Computed values

Ca3EuCl4F4 [P4mm] by r2SCAN meta-GGA => magnetization M 0.58 μB/atom
CuHg$_2$NiF$_8$ [P-1] by r2SCAN+U => ΔH$_f$ -1.81 eV per atom
VOBr [Pmmn] by r2SCAN+U+rVV10 => average on-site plus induced spin moment μ$_s$ per V 2 μ_B
LaNi$_2$Al [Pmma] by r2SCAN meta-GGA => mean atomic volume 17.9 A^3/atom